Simulation summary

Crystal, Case, Functional, Remark, Reverse activation barrier from the separately adsorbed products [eV]
HCHO(ads) → CH2(ads) + O(ads) on acetylacetonate-covered Mo(110) (2.3 ligands/nm²), "1.75 nm² cell, acac: acetylacetonate", r²SCAN+rVV10//rev-vdW-DF2, the same calculation in rev-vdW-DF2 missed its lab check on clean surfaces' barriers; the layer rearranges into a lower form than its reference; the layer has a lower arrangement that the search missed, 2.33
"OH* → H* + O*, NiSi(111), Ni/Si-terminated, 13.0 O·nm⁻² pre-adsorbed", surface cell area 1.16 nm², optB88-vdW//rev-vdW-DF2, the same calculation in rev-vdW-DF2 missed its lab check on clean surfaces' barriers; the surface itself rearranges; the layer rearranges into a lower form than its reference; an adsorbed state may be short-lived; the layer has a lower arrangement that the search missed; may include a further rebuilding of the surface, 1.22